LAK on r²SCAN geometries run on non-crystalline InGaZnO4, In atom (with a share of the trapped electrons; neighbours O at 2.20, 2.25, 2.41 and 2.44 Å; nearest metal Zn at 2.67 Å; 2.06 Å from the defect) at an O vacancy holding one H (charge -1; as H on metal; the missing O was bonded to 2 In, 1 Ga and 1 Zn; nearest metals In at 2.1 Å, Ga at 2.1 Å, Zn at 2.2 Å, In at 2.3 Å and Zn at 3.3 Å) (remark: such values missed their lab check, which had only other elements; a learned potential made the glass; it may ionize in a larger cell; metals trap two of the electrons, and in HSE06 such forms are almost never as stable as charge +1) finished: ¹¹⁵In quadrupolar coupling constant C_Q = -278 MHz, electric-field-gradient (EFG) asymmetry η = 0.54
LAK on r²SCAN geometries run on amorphous phase of In-Ga-Zn-O with 3:1:2 cation stoichiometry, In atom (bonded to 6 O; to 5 O without the defect; 2.58 Å from the defect) at interstitial H (charge +1; as a hydroxyl; nearest metals Zn at 2.5 Å, Ga at 2.5 Å, In at 2.6 Å, In at 2.8 Å and In at 2.9 Å) (remark: such values missed their lab check, which had only other elements; a learned potential made the glass) finished: ¹¹⁵In quadrupolar coupling constant C_Q = 280 MHz